{"compound": "rhombohedral LaRuPd2Al4", "space_group": "R-3m", "method": "DFT (r2SCAN)", "mean imaginary part of the interband dielectric function from 800 to 2500 nm": 25}
{"compound": "BaPd2F8", "space_group": "C2/m", "method": "r²SCAN shifted to the HSE06 gap", "refractive index at 589 nm normal to the bc plane": 1.70, "refractive index nb at 589 nm": 1.81, "refractive index along the c axis at 589 nm": 2.41}
{"compound": "tetragonal SrZnSn3", "space_group": "I4mm", "method": "DFT (r2SCAN)", "magnitude of the Zn quadrupole coupling constant [MHz]": 4.56, "highest pure quadrupole resonance frequency of zinc [MHz]": 1.37}
{"compound": "Zn3B7O13F boracite", "method": "DFT (r2SCAN)", "EFG Vzz (Zn) [×10²¹ V/m²]": 7.46, "zinc electric field gradient (EFG) asymmetry parameter": 0.45, "magnitude of the Zn quadrupole coupling constant [MHz]": 22.0, "highest pure quadrupole resonance frequency of zinc [MHz]": 6.36, "EFG Vzz (F) [×10²¹ V/m²]": -6.77, "fluorine electric field gradient (EFG) asymmetry parameter": 0.00}
{"compound": "monoclinic PrCrO4Cl", "space_group": "C2/m", "method": "DFT (r2SCAN)", "formation energy per atom [eV atom⁻¹]": -2.52}
{"compound": "tetragonal FePt6Ga", "space_group": "P4/mmm", "method": "DFT (r2SCAN)", "atomic volume [Å³ per atom]": 14.8}
{"compound": "orthorhombic HfTe", "space_group": "Pnma", "method": "DFT (r2SCAN)", "interband part of Im ε(ω) at a photon energy of 0.5 eV": 27, "interband part of Im ε(ω) at a photon energy of 0.75 eV": 30, "interband part of Im ε(ω) at a photon energy of 1 eV": 20, "interband part of Im ε(ω) at a photon energy of 1.25 eV": 16, "interband part of Im ε(ω) at a photon energy of 1.5 eV": 15, "interband part of Im ε(ω) at a photon energy of 2 eV": 13}
{"compound": "Cs2Ti(IO3)6", "space_group": "R-3", "method": "hybrid DFT (HSE06)", "calculated electronic band gap [eV]": 4.05}
{"compound": "monoclinic KBN2H6", "space_group": "P21", "method": "r²SCAN+rVV10", "modulus of rigidity (G) [GPa]": 10.2, "elastic modulus [GPa]": 25.7, "Poisson coefficient": 0.26, "calculated density [g/cm³]": 1.53, "bulk modulus (K) [GPa]": 16.3, "universal elastic anisotropy index": 1.6}
{"compound": "tetragonal CaLa2MgN", "space_group": "P4/mmm", "method": "r²SCAN+rVV10", "distance between the nearest calcium and nitrogen atoms [Å]": 2.51, "distance between the nearest lanthanum and nitrogen atoms [Å]": 2.58, "distance between the nearest lanthanum and magnesium atoms [Å]": 3.60}
{"compound": "monoclinic Li3DyEr2S6", "space_group": "C2/m", "method": "DFT (r2SCAN)", "remark": "4f levels left out", "calculated smallest direct gap [eV]": 2.88}
{"compound": "Ni4Pd3Pt2", "space_group": "C2/m", "method": "DFT (r2SCAN)", "average Bader charge of Ni [e]": 0.37, "average Bader charge of Pd [e]": -0.15, "average Bader charge of Pt [e]": -0.52}
{"compound": "rhombohedral BaMgAu2", "space_group": "R-3m", "method": "DFT (r2SCAN)", "average Bader charge of Ba [e]": 1.29, "average Bader charge of Mg [e]": 1.48, "average Bader charge of Au [e]": -1.39}
{"compound": "rhombohedral Gd3BiSn4O14", "space_group": "R-3m", "method": "DFT (r2SCAN)", "average gadolinium spin moment with its induced spin polarisation included [μ_B]": 7}
{"compound": "Fe2(TeO3)3", "space_group": "Pnma", "method": "r²SCAN+U shifted to the HSE06 gap", "direct optical absorption onset E_onset at 1 μm⁻¹ [eV]": 3.38, "calculated absorption onset relative to the band gap [eV]": 0.23, "direct optical absorption onset E_onset at 10 μm⁻¹ [eV]": 3.81, "direct optical absorption coefficient α at λ = 589 nm [per μm]": 0.00, "theoretical maximum power conversion efficiency of a 0.5 μm thick solar cell from direct absorption [%]": 1.7}
{"compound": "tetragonal Ba2ZrVO6", "space_group": "I4/mmm", "method": "r²SCAN+U", "conduction-band effective mass [m_e]": 0.94}
{"compound": "monoclinic Zr3CoIn", "space_group": "C2/m", "method": "DFT (r2SCAN)", "formation energy per atom [eV atom⁻¹]": -0.22}
{"compound": "tetragonal Ac3V2N6", "space_group": "I4/mmm", "method": "DFT (r2SCAN)", "Ac 6d electron count per atom (filled states)": 1.3, "occupied Ac 6d band center relative to the Fermi level [eV]": -3.73, "Ac 5f electron count per atom (filled states)": 0.4, "occupied Ac 5f band center relative to the Fermi level [eV]": -3.33, "V 3d electron count per atom (filled states)": 3.1, "occupied V 3d band center relative to the Fermi level [eV]": -4.08}
{"compound": "Cu2O3", "space_group": "Cmmm", "method": "DFT (r2SCAN)", "magnetization M [μB/atom]": 0.28}
{"compound": "tetragonal RuRh2Zn", "space_group": "P4/mmm", "method": "DFT (r2SCAN)", "interband part of Im ε(ω) at a photon energy of 0.5 eV": 122, "interband part of Im ε(ω) at a photon energy of 0.75 eV": 86, "interband part of Im ε(ω) at a photon energy of 1 eV": 80, "interband part of Im ε(ω) at a photon energy of 1.25 eV": 73, "interband part of Im ε(ω) at a photon energy of 1.5 eV": 48, "interband part of Im ε(ω) at a photon energy of 2 eV": 38}
{"compound": "cubic TaWCrMn", "space_group": "F-43m", "method": "DFT (r2SCAN)", "real part of the relative permittivity at 633 nm": 4.0, "optical dielectric constant (imaginary part, 633 nm)": 45}
{"compound": "monoclinic Ag2CdSnS4", "space_group": "Pm", "method": "r²SCAN+rVV10", "Ag 4d electron count per atom (filled states)": 9.8, "occupied Ag 4d band center relative to the Fermi level [eV]": -3.27, "Cd 4d electron count per atom (filled states)": 10, "occupied Cd 4d band center relative to the Fermi level [eV]": -8.08, "Sn 5s electron count per atom (filled states)": 1.2, "occupied Sn 5s band center relative to the Fermi level [eV]": -9.17}
{"compound": "cubic Tm2CdS4", "space_group": "Fd-3m", "method": "DFT (r2SCAN)", "average Bader charge of Tm [e]": 2.00, "average Bader charge of Cd [e]": 1.02, "average Bader charge of S [e]": -1.25}
{"compound": "monoclinic RbAgLaBr5", "space_group": "C2/c", "method": "r²SCAN+rVV10", "m*h (17° off [10−1]) [m_e]": 2.5, "hole effective mass along b [m_e]": 5.3, "m*h (9° off [101]) [m_e]": 5.3}
{"compound": "hexagonal Ba3Sr3As4P2", "space_group": "P-62m", "method": "r²SCAN+rVV10", "electron effective mass in the ab plane [m_e]": 1.2, "electron mass parallel to the c-axis [m_e]": 0.13}
{"compound": "tetragonal Sc2CuIn8", "space_group": "P4/mmm", "method": "DFT (r2SCAN)", "maximum ρλ over the transport axes [×10⁻¹⁶ Ω m²]": 22.3}
{"compound": "tetragonal Y2RuGe2", "space_group": "P4/mbm", "method": "DFT (r2SCAN)", "nearest-neighbour Ge–Ge distance [Å]": 2.57, "distance between the nearest ruthenium and germanium atoms [Å]": 2.66, "distance between the nearest yttrium and germanium atoms [Å]": 2.83}
{"compound": "Ca3Ni4Zn4", "space_group": "I-43m", "method": "DFT (r2SCAN)", "CIE L*": 80, "redness (a*)": -3, "b*": 9, "CIELAB chroma": 10}
{"compound": "monoclinic V9Fe3Ga4", "space_group": "Pm", "method": "DFT (r2SCAN)", "magnetization M [μB/atom]": 0.08}
{"compound": "monoclinic Ta2NbPt8", "space_group": "C2/m", "method": "DFT (r2SCAN)", "maximum ρλ over the transport axes [×10⁻¹⁶ Ω m²]": 39.2}
{"compound": "trigonal Ti6O2N", "space_group": "P-31m", "method": "DFT (r2SCAN)", "mean imaginary part of the interband dielectric function from 800 to 2500 nm": 28}
{"compound": "orthorhombic La3GaTe2", "space_group": "Fddd", "method": "r²SCAN+rVV10", "distance between the nearest lanthanum and gallium atoms [Å]": 3.09, "distance between the nearest lanthanum and tellurium atoms [Å]": 3.22}